Simulation summary

At the LAK on r²SCAN geometries level, a Ga atom (neighbours O at 1.84, 1.85, 1.85 and 1.91 Å; nearest metal Ga at 2.91 Å; 6.9 Å from the defect) at an O vacancy holding one H (charge 0; as H on metal; the missing O was bonded to 3 Ga; nearest metals Ga at 1.8 Å, Ga at 1.8 Å, Ga at 1.9 Å, Ga at 3.1 Å and Ga at 3.7 Å) in non-crystalline Ga₂O₃ (remark: not checked against measurements; a learned potential made the glass; the isotropic part lacks core polarization; this form is never the stable one in HSE06) shows a ⁶⁹Ga isotropic hyperfine coupling constant of 54.4 MHz, a ⁶⁹Ga hyperfine tensor principal component with the smallest absolute value of 51.4 MHz, a ⁶⁹Ga hyperfine principal value (intermediate in magnitude) of 51.6 MHz and a principal value of A(⁶⁹Ga) with the largest magnitude of 60.2 MHz. At the LAK on r²SCAN geometries level, a Ga atom (neighbours O at 1.84, 1.86 and 1.86 Å; nearest metal Ga at 2.61 Å; 3.25 Å from the defect) with the most spin in its sphere at an O vacancy holding one H (charge 0; as H on metal; the missing O was bonded to 1 Ga and 3 Zn; nearest metals Zn at 1.5 Å, Ga at 2.1 Å, Zn at 2.6 Å, Zn at 3.1 Å and Ga at 3.2 Å) in amorphous In-Ga-Zn oxide (In:Ga:Zn = 1:3:6) (remark: not checked against measurements; a learned potential made the glass; the isotropic part lacks core polarization; this form is never the stable one in HSE06) shows a ⁶⁹Ga isotropic hyperfine coupling constant of 1037 MHz, a ⁶⁹Ga hyperfine tensor principal component with the smallest absolute value of 965 MHz, a ⁶⁹Ga hyperfine principal value (intermediate in magnitude) of 971 MHz and a principal value of A(⁶⁹Ga) with the largest magnitude of 1175 MHz. According to HSE06 on r²SCAN geometries, a Ga atom (neighbours O at 1.87, 1.91, 1.96 and 2.02 Å; H at 1.75 Å; nearest metal Ga at 2.95 Å; 1.75 Å from the defect) at an O vacancy holding one H (charge 0; as H on metal; the missing O was bonded to 3 Ga; nearest metals Ga at 1.3 Å, Ga at 1.7 Å, Ga at 2.8 Å, Ga at 3.3 Å and Ga at 3.5 Å) in a-Ga-Zn-O (cation ratio Ga:Zn = 5:1) (remark: not checked against measurements; a learned potential made the glass; this method's Ga and In couplings were 30 to 70% too small in two measured radicals; the isotropic part lacks core polarization; this form is never the stable one in HSE06) has a ⁶⁹Ga isotropic hyperfine coupling constant of 779 MHz, a ⁶⁹Ga hyperfine tensor principal component with the smallest absolute value of 749 MHz, a ⁶⁹Ga hyperfine principal value (intermediate in magnitude) of 751 MHz and a principal value of A(⁶⁹Ga) with the largest magnitude of 838 MHz. At the r²SCAN level, a Ga atom (neighbours O at 1.82, 1.86 and 1.86 Å; nearest metal Zn at 2.96 Å; 2.03 Å from the defect) with the most spin in its sphere at an O vacancy holding one H (charge 0; as H on metal; the missing O was bonded to 1 In, 1 Ga and 1 Zn; nearest metals Ga at 2.0 Å, In at 2.0 Å, Zn at 2.1 Å, Zn at 2.8 Å and Ga at 3.0 Å) in a-InGaZnO₄ obtained at a quenching rate of 3 K ps⁻¹ (remark: not checked against measurements; a learned potential made the glass; it may ionize in a larger cell; this method's Ga and In couplings were 30 to 70% too small in two measured radicals; the isotropic part lacks core polarization; this form is never the stable one in HSE06) shows a ⁶⁹Ga isotropic hyperfine coupling constant of 1649 MHz, a ⁶⁹Ga hyperfine tensor principal component with the smallest absolute value of 1594 MHz, a ⁶⁹Ga hyperfine principal value (intermediate in magnitude) of 1597 MHz and a principal value of A(⁶⁹Ga) with the largest magnitude of 1757 MHz. At the r²SCAN level, a Ga atom (neighbours O at 1.81, 1.81, 1.92 and 1.93 Å; nearest metal Zn at 2.85 Å; 3.94 Å from the defect) at an O vacancy (charge +1; the missing O was bonded to 2 Ga and 1 Zn; nearest metals Zn at 1.6 Å, Ga at 1.7 Å, Ga at 2.7 Å, Ga at 3.2 Å and Ga at 3.5 Å) in a-Ga-Zn-O (cation ratio Ga:Zn = 2:1) (remark: not checked against measurements; a learned potential made the glass; this method's Ga and In couplings were 30 to 70% too small in two measured radicals; the isotropic part lacks core polarization; this form is never the stable one in HSE06) shows a ⁶⁹Ga isotropic hyperfine coupling constant of -10.3 MHz, a ⁶⁹Ga hyperfine tensor principal component with the smallest absolute value of -9.8 MHz, a ⁶⁹Ga hyperfine principal value (intermediate in magnitude) of -10.4 MHz and a principal value of A(⁶⁹Ga) with the largest magnitude of -10.7 MHz. According to LAK on r²SCAN geometries, a Ga atom (neighbours O at 1.83, 1.91, 1.99, 2.02 and 2.11 Å; nearest metal Ga at 2.98 Å; 2.09 Å from the defect) at an O vacancy (charge +1; the missing O was bonded to 1 In and 3 Ga; nearest metals In at 2.0 Å, Ga at 2.1 Å, Ga at 2.2 Å, Ga at 2.4 Å and Ga at 3.1 Å) in a-In-Ga-O (cation ratio In:Ga = 1:2) (remark: not checked against measurements; a learned potential made the glass; the isotropic part lacks core polarization; this form is never the stable one in HSE06) has a ⁶⁹Ga isotropic hyperfine coupling constant of 180 MHz, a ⁶⁹Ga hyperfine tensor principal component with the smallest absolute value of 172 MHz, a ⁶⁹Ga hyperfine principal value (intermediate in magnitude) of 172 MHz and a principal value of A(⁶⁹Ga) with the largest magnitude of 195 MHz. At the HSE06 on r²SCAN geometries level, a Ga atom (neighbours O at 1.81, 1.83, 1.86 and 1.88 Å; nearest metal Ga at 3.00 Å; 4.43 Å from the defect) at an O vacancy (charge +1; the missing O was bonded to 3 Ga; nearest metals Ga at 1.9 Å, Ga at 2.3 Å, Zn at 2.8 Å, Ga at 3.0 Å and Zn at 3.4 Å) in a-Ga-Zn-O (cation ratio Ga:Zn = 1:1) (remark: not checked against measurements; a learned potential made the glass; this method's Ga and In couplings were 30 to 70% too small in two measured radicals; the isotropic part lacks core polarization; this form is never the stable one in HSE06) shows a ⁶⁹Ga isotropic hyperfine coupling constant of 95.0 MHz, a ⁶⁹Ga hyperfine tensor principal component with the smallest absolute value of 92.0 MHz, a ⁶⁹Ga hyperfine principal value (intermediate in magnitude) of 93.0 MHz and a principal value of A(⁶⁹Ga) with the largest magnitude of 101 MHz. At the r²SCAN level, a Ga atom (neighbours O at 1.81, 1.86, 1.88 and 1.91 Å; nearest metal Zn at 2.84 Å; 4.48 Å from the defect) at an O vacancy (charge +1; the missing O was bonded to 2 Ga and 1 Zn; nearest metals Ga at 1.7 Å, Zn at 1.9 Å, Zn at 2.5 Å, Ga at 3.2 Å and Zn at 3.6 Å) in a-Ga-Zn-O (cation ratio Ga:Zn = 1:2) (remark: not checked against measurements; a learned potential made the glass; this method's Ga and In couplings were 30 to 70% too small in two measured radicals; the isotropic part lacks core polarization; this form is never the stable one in HSE06) shows a ⁶⁹Ga isotropic hyperfine coupling constant of 40.6 MHz, a ⁶⁹Ga hyperfine tensor principal component with the smallest absolute value of 38.8 MHz, a ⁶⁹Ga hyperfine principal value (intermediate in magnitude) of 39.2 MHz and a principal value of A(⁶⁹Ga) with the largest magnitude of 43.8 MHz. At the r²SCAN level, a Ga atom (neighbours O at 1.86, 1.88 and 1.90 Å; nearest metal Ga at 3.11 Å; 1.95 Å from the defect) with the most spin in its sphere at an O vacancy (charge +1; the missing O was bonded to 3 Ga; nearest metals Ga at 1.8 Å, Ga at 2.0 Å, Ga at 2.5 Å, In at 3.4 Å and Ga at 3.9 Å) in amorphous In-Ga oxide (In:Ga = 1:1) (remark: not checked against measurements; a learned potential made the glass; it may ionize in a larger cell; this method's Ga and In couplings were 30 to 70% too small in two measured radicals; the isotropic part lacks core polarization; this form is never the stable one in HSE06) shows a ⁶⁹Ga isotropic hyperfine coupling constant of 2970 MHz, a ⁶⁹Ga hyperfine tensor principal component with the smallest absolute value of 2906 MHz, a ⁶⁹Ga hyperfine principal value (intermediate in magnitude) of 2907 MHz and a principal value of A(⁶⁹Ga) with the largest magnitude of 3097 MHz. At the HSE06 on r²SCAN geometries level, a Ga atom (neighbours O at 1.83, 1.86, 1.88 and 1.90 Å; nearest metal Zn at 2.84 Å; 4.01 Å from the defect) at an O vacancy (charge +1; the missing O was bonded to 3 Ga; nearest metals Ga at 1.6 Å, Ga at 1.8 Å, Ga at 2.4 Å, Ga at 3.6 Å and Ga at 3.7 Å) in amorphous In-Ga-Zn oxide (In:Ga:Zn = 1:4:1) (remark: not checked against measurements; a learned potential made the glass; this method's Ga and In couplings were 30 to 70% too small in two measured radicals; the isotropic part lacks core polarization; this form is never the stable one in HSE06) shows a ⁶⁹Ga isotropic hyperfine coupling constant of 57.6 MHz, a ⁶⁹Ga hyperfine tensor principal component with the smallest absolute value of 53.2 MHz, a ⁶⁹Ga hyperfine principal value (intermediate in magnitude) of 53.5 MHz and a principal value of A(⁶⁹Ga) with the largest magnitude of 66.0 MHz. According to HSE06 on r²SCAN geometries, a Ga atom (neighbours O at 1.83, 1.83, 1.85 and 1.97 Å; nearest metal Ga at 3.04 Å; 4.5 Å from the defect) at an O vacancy holding two H (charge +1; as H2; the missing O was bonded to 3 Ga; nearest metals Ga at 2.2 Å, Ga at 2.2 Å, Ga at 2.5 Å, In at 3.5 Å and Ga at 3.7 Å) in a-In-Ga-O (cation ratio In:Ga = 1:5) (remark: not checked against measurements; a learned potential made the glass; it may ionize in a larger cell; this method's Ga and In couplings were 30 to 70% too small in two measured radicals; the isotropic part lacks core polarization; this form is never the stable one in HSE06) has a ⁶⁹Ga isotropic hyperfine coupling constant of 41.8 MHz, a ⁶⁹Ga hyperfine tensor principal component with the smallest absolute value of 40.3 MHz, a ⁶⁹Ga hyperfine principal value (intermediate in magnitude) of 40.5 MHz and a principal value of A(⁶⁹Ga) with the largest magnitude of 44.7 MHz. According to r²SCAN, a Ga atom (neighbours O at 1.85, 1.89, 2.06 and 2.08 Å; H at 1.69 Å; nearest metal Zn at 2.88 Å; 1.69 Å from the defect) at an O vacancy holding one H (charge 0; as H on metal; the missing O was bonded to 2 In, 1 Ga and 1 Zn; nearest metals In at 1.7 Å, Zn at 1.9 Å, Ga at 2.5 Å, In at 2.7 Å and Zn at 3.9 Å) in amorphous 1:2:1 indium-gallium-zinc oxide (remark: not checked against measurements; a learned potential made the glass; this method's Ga and In couplings were 30 to 70% too small in two measured radicals; the isotropic part lacks core polarization; this form is never the stable one in HSE06) has a ⁶⁹Ga isotropic hyperfine coupling constant of 501 MHz, a ⁶⁹Ga hyperfine tensor principal component with the smallest absolute value of 478 MHz, a ⁶⁹Ga hyperfine principal value (intermediate in magnitude) of 481 MHz and a principal value of A(⁶⁹Ga) with the largest magnitude of 542 MHz.